Crystal & Symmetry & Functional & Result \\
\hline
ordered In$_{2.5}$Al$_{0.5}$O$_2$ & R$\bar{3}$m, no. 166 & DFT (r2SCAN) & density 6.74 g/cm³; energy above competing phases 37 meV/atom; cohesive energy 4.26 eV/atom; states at Fermi level 0.15 per eV per atom \\
FeScAlCrTe6 & P21/m & r2SCAN+rVV10 & density 5.19 g/cm³; energy above competing phases 36 meV/atom; cohesive energy 3.76 eV/atom \\